Calculated properties

r²SCAN run on rhombohedral intermetallic ScZr3Ru4 (R-3m, no. 166) finished: cell parameter a = 4.589 Å, c lattice constant = 22.47 Å
r²SCAN run on tetragonal ordered Hg0.5Zn0.5Te (I-42d, no. 122) finished: cell parameter a = 6.357 Å, c lattice constant = 12.58 Å